DFT results

Within hybrid DFT (HSE06), Si on Hf's site next to interstitial O in monoclinic HfO2 (P21/c) (charge +1, spin 1/2, about C1 symmetry, nucleus: Si with 6 O at 1.72 to 1.88 Å, part of the defect, 1.83 Å from the atom with the most spin) is found to have a local spin population from Voronoi analysis of -0.007 electrons, a net s-electron spin within the atom's projector augmented-wave sphere of -0.002 electrons, a PAW-sphere p spin population of the atom of -0.004 electrons and a d-orbital spin population in the atom's PAW sphere of -0.002 electrons.
the aqueous cleavage of the Si-Si bond of SiH2-Si on an edge of a ten-atom cage cut from silicon and capped with H, as on a (100) face (a cluster model of silicon) by HF2⁻ (3 further explicit waters, etchant at 1 mol/L, associative path) was studied in r2SCAN-D4/SMD//B3LYP-D4 (remark: this method missed its lab check; no saddle was found, so a constrained structure stands in for it), where its ΔG(TS2, Si–Si cleavage) vs. separated reactants at 25 °C equals 97.9 kJ mol⁻¹.
Within scalar-relativistic Hartree-Fock, a single gas-phase pair of neutral Be and Ag atoms (lowest electronic state found, relative to the separate atoms) (remark: not checked against measurements) is found to have an E_int at R = 0.9 Å of 55.40 eV, an E_int at R = 1 Å of 34.34 eV, an E_int at R = 1.1 Å of 21.83 eV, an E_int at R = 1.2 Å of 14.19 eV, an E_int at R = 1.3 Å of 9.354 eV and an E_int at R = 1.4 Å of 6.193 eV.
Within HSE06 ΔSCF on r2SCAN geometries, Al on C's site next to O on C's site in C (Fd-3m) (charge -1, atom: Al with 1 O at 1.67 Å and 4 C at 1.79 to 2.23 Å, part of the defect) (remark: such values missed their lab check, which had only other elements) is found to have an Al 2p core-level binding energy shift relative to substitutional Al on the C site in charge state -1 of 1.10 eV.
A freestanding 1.72 nm (100) film of tantalum monoarsenide (I41md) (10 atomic layers) was studied in RPBE on rescaled r2SCAN geometries, where its density of states at the Fermi level equals 0.267 states/(eV atom).
Within LAK on r2SCAN+rVV10 geometries, 2H-WSe2 (P63/mmc) substitutionally doped with rhenium to 6.7×10²⁰ cm⁻³ (4.17% of the tungsten sites) (bulk layered crystal, periodic array of neutral dopants, at the undoped r2SCAN+rVV10 lattice, site symmetry mm2, no spin-orbit coupling) (remark: not checked against measurements; another form is close in energy, and other methods may prefer it) is found to have an energy shift upon doping of the lowest majority-spin level of the split conduction band minimum of -0.673 eV, a share of spectral weight held by the lowest level resulting from the splitting of the majority-spin CBM of 10 %, a change in energy on doping of the second-lowest component of the split majority-spin conduction band edge of 0.005 eV, a spectral weight of the second-lowest level into which the conduction band edge splits (majority spin) of 73 %, a shift on doping of the third-lowest level into which the conduction band edge splits (majority spin) of 0.125 eV and a spectral weight of the third-lowest level into which the conduction band edge splits (majority spin) of 11 %.
Within r2SCAN+rVV10 on r2SCAN geometries, an interstitial La in PSG, P/Si = 0.125 (charge 0, mean over cells' lowest sites) (remark: not checked against measurements; the glass is a bond-switching model) is found to have a formation energy with μ_La = E(bulk La) of -2.36 eV and a solution energy relative to a free La atom of -6.57 eV.
diffusion of the Al self-interstitial along the coincidence interface of NiAl(110) with Si-terminated 3C-SiC(111) (matched at 10:14 surface cells, rotated by 10.9°, SiC strained by 1.4% and -0.6%) was studied in RPBE (remark: the same calculation in r2SCAN missed its lab check; an idealized interface; the defect's lowest form includes an antisite, and might come apart; a path might leave an antisite behind), where its [1-10] migration barrier equals 1.18 eV.
the Σ15 (5-12)[11-2] symmetric tilt grain boundary in fcc Cu was studied in DFT (PBEsol) (remark: the same calculation in r2SCAN missed its lab check), where its grain-boundary energy, γ_GB equals 0.988 J/m^2.
a single Mn adatom on monolayer WSe2 was studied in DFT (PBEsol) (remark: the same calculation in r2SCAN+rVV10 missed its lab check on barriers), where its hopping diffusion barrier E_hop along the lowest-barrier direction equals 0.262 eV.
the gas-phase dissociative ionization e⁻ + CuCl(C2Me2) → CuCl + MeC≡CMe⁺ + 2 e⁻ (C2Me2: 2-butyne) was studied in ωB97M-V//ωB97X-D3(BJ) (remark: not checked against measurements), where its reaction threshold energy from thermochemistry at 0 K equals 10.91 eV.
Within RPBE on r2SCAN geometries, a neutral V_Ta center in tantalum heminitride (P-31m) (rich limits set by the pure elements or spontaneous vacancies, ignoring other compounds) (remark: not checked against measurements) is found to have an E_f (Ta-rich) of 2.24 eV and an E_f (N-rich) of 1.06 eV.
The reaction P-O + NH3 → P-NH2 + H-O of one molecule with one P-O bond in Si28B6P4O75 model of BPSG with three B and two P for every 14 Si (lowest found in a search over such bonds) was studied in rev-vdW-DF2 on r2SCAN+rVV10 geometries (remark: the same calculation in r2SCAN+rVV10 missed its lab check on reaction energies; the glass is a bond-switching model), where its net reaction energy E_rxn (reference: molecule in vacuum and empty glass matrix, negative values favorable) equals -0.57 eV.
monolayer MoS2 capped with two WS2 layers in an overall AbA BaB AbA registry (sites lettered from the bottom, anions in capitals, strained to a common lattice) was studied in HSE06 on r2SCAN+rVV10 geometries (remark: not checked against measurements), where its Γ-point valence band edge referenced to the upper vacuum level equals -5.647 eV, its layer-projected weight of the valence band maximum (VBM) on layer 1 from the bottom equals 13 %, its layer-projected weight of the valence band maximum (VBM) on layer 2 from the bottom equals 60 %, its layer-projected weight of the valence band maximum (VBM) on layer 3 from the bottom equals 27 %, its vacuum-aligned CBM at K (top-side vacuum reference) equals -4.200 eV and its proportion of the conduction-band-edge state localised in layer 1 from the bottom equals 100 %.
solid Ti(C8H11)Br3 (C8H11 has SMILES Cc1cc[c-](C)c1C) (molecular crystal, space group P-1, 2 formula units per primitive cell) was studied in rev-vdW-DF2 (remark: this method missed its lab check on differences between like compounds), where its zero-point energy difference (gas − solid) equals -1.4 kJ mol⁻¹.
An In_Zr center in monoclinic zirconium oxide (net spin 1 μB at charge 0 and 0 μB at charge -1) was studied in hybrid DFT (HSE06) (remark: the same atoms are lower as another defect; the host itself traps this carrier about as well), where its acceptor level (0/1−) above E_v equals 0.63 eV and its acceptor level (0/1−) below E_c equals 4.66 eV.